Calculated properties

| Compound | Space group | Theory | Formation energy [eV/atom] | measured |
|---|---|---|---|---|
| monoclinic Na2MgGeO4 | Pc | HSE06 | -2.09 | - |
| orthorhombic ScMg2Zn intermetallic | Pmma | r2SCAN | -0.15 | - |
| stannite Cu2HgSiTe4 | - | r2SCAN+rVV10 | -0.13 | - |
| rhombohedral indium tantalum sulfide In2Ta3S6 | R32 | r2SCAN | -1.07 | - |
| tetragonal calcium manganese telluride Ca4MnTe5 | I-4 | r2SCAN+rVV10 | -1.37 | - |
| monoclinic copper gold sulfide CuAuS3 | C2/c | r2SCAN | 0.01 | - |
| rhombohedral holmium bismuth sulfide HoBiS3 | R3c | r2SCAN | -1.39 | - |
| cubic cobalt nitride Co8N | Fm-3m | r2SCAN | 0.08 | - |
| BaY2MgO5 | Immm | HSE06 | -3.24 | - |
| SrGe2 | Pnma | r2SCAN+rVV10 | -0.57 | - |
| cubic MgZrPt4 intermetallic | F-43m | r2SCAN | -0.78 | - |
| rhombohedral magnesium cyanamide (MgCN2) | R-3m | HSE06 | -0.63 | formation enthalpy = -61 kcal/mol (298 K) |
| tetragonal bismuth cadmium oxide Bi2CdO4 | I41/amd | HSE06 | -1.11 | - |
| monoclinic praseodymium nitride Pr6N5 | C2/m | r2SCAN | -1.39 | - |
| monoclinic CuGa3As2Te2 | C2 | r2SCAN+rVV10 | -0.34 | - |
| tetragonal magnesium cadmium zinc sulfide MgCdZn2S4 | I-4 | r2SCAN+rVV10 | -1.08 | - |
| rhombohedral bismuth scandium telluride BiSc4Te3 | R3m | r2SCAN+rVV10 | -1.23 | - |
| monoclinic sodium orthothioborate (Na3BS3) | C2/c | r2SCAN+rVV10 | -1.13 | - |
| rhombohedral Sr3YIr8 intermetallic | R3m | r2SCAN | -0.46 | - |
| Mg3VO4 | Pm-3m | r2SCAN+U | -2.80 | - |
| Mo2Ga2C | P63/mmc | r2SCAN | -0.15 | - |
| tetragonal sodium cadmium tin sulfide Na2CdSnS4 | I-4 | r2SCAN+rVV10 | -0.94 | - |
| cubic tin(IV) carbonate (Sn(CO3)2) | Pa-3 | r2SCAN | -1.50 | - |
| monoclinic ZnSnSbP | Cc | r2SCAN+rVV10 | -0.15 | - |
| BaSc2(SeO3)4 | P-1 | r2SCANh | -2.00 | - |
| orthorhombic Zn4SeS3 | Pmm2 | r2SCAN+rVV10 | -0.93 | - |
| monoclinic Ba3Ge2N2 | P21/m | r2SCAN+rVV10 | -0.81 | - |
| trigonal strontium tantalum oxide Sr4Ta2O9 | P-3c1 | r2SCAN | -3.24 | - |
| Sc3Sb2Se | Immm | r2SCAN+rVV10 | -1.37 | - |
| tetragonal lanthanum rhodium phosphide LaRh3P | I4mm | r2SCAN | -0.98 | - |
| orthorhombic niobium nickel boride NbNiB2 | Pnma | r2SCAN | -0.68 | - |
| Sc2TeSe2 | Immm | r2SCAN+rVV10 | -1.76 | - |